[OFR2] CoAsS in Pmn21: reflectance at 589 nm = 50.12 %, refractive index at 589 nm = 4.944, extinction coefficient at 589 nm = 2.077, refractive index at 193 nm = 1.302, extinction coefficient at 193 nm = 1.878